the reaction Ru(dmpd)* + O* → Ru(CH3C(CH2)CHC(CH2)CH2)* + OH* on Ru(10-15) (dmpd: 2,4-dimethylpentadienyl) was studied in RPBE//rev-vdW-DF2, where its transition-state energy relative to the separately adsorbed reactants equals 1.82 eV.